First-principles data

[DD-PBE0 on HSE06 geometries] wurtzite AlN [P63mc], K on Al's site, charge -1, spin 1/2, about Cs symmetry: total aluminum spin population = 0.00 electrons, total potassium spin population = 0.05 electrons, total nitrogen spin population = 0.95 electrons